Simulation summary

NaCuTe (P-6m2) by r²SCAN+rVV10 => energy of formation -0.54 eV/atom
perovskite HoTiO3, element: O by r²SCAN, harmonic => root-mean-square displacement of O along one axis at 298 K by r2SCAN 0.075 Å
IrSI (F-43m) by r²SCAN => volume 26.0 Å³/atom
γ-gallium(II) selenide (R3m) by r²SCAN => energy of formation -0.69 eV/atom; vs lab value: GaSe (phase not stated): formation enthalpy -35 kcal/mol, or -0.759 eV/atom (298 K, combustion calorimetry)
Pb3GeBr8 (R-3m) by a switching path => ideal switching field 0.0 MV/cm
BaPo(BO3)2 (R-3), window: 120 400 by GGA-PBEsol => strongest Raman line between 120 and 400 cm⁻¹ 382 cm⁻¹, scattering efficiency of the strongest Raman line between 120 and 400 cm⁻¹ 331.3 10⁻⁹ per cm and steradian, scattering efficiency of all the Raman lines between 120 and 400 cm⁻¹, longitudinal ones aside 470.2 10⁻⁹ per cm and steradian, share of the strongest Raman line between 120 and 400 cm⁻¹ in the spectrum's area 48 %, highest vibration at Γ, without the longitudinal shift 1212 cm⁻¹
RhIr (R-3m) by r²SCAN => volume 13.9 Å³/atom
Rb2Na3(CN2)2(N3) (Fmmm) by GGA-PBEsol => electronic permittivity 2.89, lowest optical vibration at Γ 61 cm⁻¹, highest vibration at Γ, with the longitudinal shift 2181 cm⁻¹, frequency of Na in step with its own copies 166 cm⁻¹